## (001)-oriented pyrite-type AlHO2 surface, 11.9 Å film
PBEsol results
valence band maximum below the vacuum level: 7.02 eV

## tin carbide (SnC) [P3m1, trigonal], (11-20) surface plane, 3.6 Å film
LDA results
valence band maximum below the vacuum level: 4.45 eV

## scandium indium gallium oxide (Sc2InGaO6) [P-3m1, trigonal], (10-10) surface plane, 8.7 Å film
rSCAN results
valence band maximum below the vacuum level: 6.21 eV

## aluminum nitride (AlN) [P-6m2, hexagonal], sheet, 1 layer
HSE06@PBE results
valence band maximum below the vacuum level: 6.22 eV
expt.: AlN (P63mc): ionisation energy 9.5 eV (air-exposed epitaxial film, unchanged after sputter and anneal, synchrotron ARUPS)

## Ge2SeTe [P21/m, monoclinic], sheet, 1 layer
rev-vdW-DF2 results
valence band maximum below the vacuum level: 4.57 eV

## S4Se3TeZr4, sheet
HSE06 results
remark: doubtful
valence band maximum below the vacuum level: 5.86 eV

## rhombohedral Br3Cr, sheet, 2 layers
HSE06 results
valence band maximum below the vacuum level: 7.43 eV

## (11-20)-oriented AlBN2 surface [P3m1, trigonal], 8.6 Å film
r2SCAN+rVV10 results
valence band maximum below the vacuum level: 5.34 eV

## Al3As2Sb [I-4m2], (100) surface, 8.3 Å film
PBEsol results
valence band maximum below the vacuum level: 4.88 eV

## Al3BN4, sheet
LAK results
valence band maximum below the vacuum level: 5.55 eV

## MoSe2Te2Ti, sheet
HSE06 results
valence band maximum below the vacuum level: 5.42 eV

## (100)-oriented BrCs3I2 surface [Cmmm, orthorhombic], 6.3 Å film
PBEsol results
valence band maximum below the vacuum level: 4.89 eV